Simulation summary

oxygen incorporated interstitially at a Σ = 5 symmetric tilt boundary ((210) boundary plane, [001] rotation axis) in NiAl with the CsCl structure, segregant areal density 2.73 nm^-2; PBEsol + Landauer transport (remark: the same calculation in r2SCAN missed its lab check on pure metals' clean boundaries; may not be converged); specific resistance added to the clean boundary's: 0.112 fΩ m²; specific resistance: 0.895 fΩ m²; mean electron reflection probability: 47.8 %; Landauer conductance per area: 0.5339 ×10¹⁵ S/m²
zinc-blende GaP (space group F-43m), interstitial Si; HSE06 (remark: a lower state may be missing; a charge may not be stable; a further charge may be stable; this method missed its lab check); highest stable charge: 2 e
indium zinc oxide (amorphous, 1 In per 1 Zn), In atom (neighbours O at 2.05, 2.13, 2.14, 2.25, 2.36 and 2.41 Å; nearest metal Zn at 2.92 Å), defect-free quenched configuration #1; r2SCAN (remark: not checked against measurements; a learned potential made the glass); initial-state In 1s binding-energy shift (relative to its element's mean in the defect-free film): -0.19 eV
bare W(110), reaction Zr(NMe2)4 → C8H23N4Zr* + H* (by C-H scission; Zr(NMe2)4 = tetrakis(dimethylamido)zirconium), 1.13 nm² cell, gas at 10 Pa; transition-state theory on r²SCAN+rVV10 (remark: this method missed its lab check on sticking probabilities); log10 of the net rate per site in s⁻¹, ignoring competing reactions (150 °C): 4.2; log10 of the net rate per site in s⁻¹, ignoring competing reactions (250 °C): 4.1; log10 of the net rate per site in s⁻¹, ignoring competing reactions (350 °C): 4.1; log10 of the net rate per site in s⁻¹, ignoring competing reactions (450 °C): 4.1